Simulation summary

Task: estimate the rev-vdW-DF2//r2SCAN+rVV10 result for the reaction 1/2 H2(g) → H(surface) on initially bare Ir(111), after adsorbing 5.2 H per nm² (0.76 nm² cell) (remark: r2SCAN+rVV10 missed its lab check).
Answer: integral reaction energy at this coverage, averaged from zero coverage -0.48 eV and mean energy change of the reaction on going from 3.9 nm⁻² to this coverage -0.40 eV

Q: What does ωB97X-D3(BJ) give for gaseous SnMe3Ph⁻ (doublet, anion of: trimethyl(phenyl)tin) (remark: the ion is at best metastable)?
A: The distance from the Sn centre to the nearest ligand C atom is 2.193 Å, the longest centre–ligand distance r_max(Sn–C) is 2.286 Å, the smallest C–Sn–C valence angle is 93 ° and the max. bond angle C-Sn-C is 165 °.